First-principles data

KNa4Br5 (space group Immm); GGA-PBEsol; volume: 28 Å³ per atom